Simulation summary

PBEsol predicts that In_Pt at the 60° 1/2⟨110⟩ dislocation in platinum [No. 225] (slip vector 1/2⟨110⟩ on (111), line sense along ⟨110⟩, one defect per 8.3 Å of dislocation length) has a shortest interatomic distance to In at the core of 2.70 Å, a Löwdin charge on In at the dislocation core of -0.62 e, a distance r from the core center, most stable site of 2.2 Å and an excess Voronoi volume of its most stable site in the clean dislocation core of 7.7 %.